1. BeReN3 (C2/m): r2SCAN meta-GGA heat of formation -0.23 eV per atom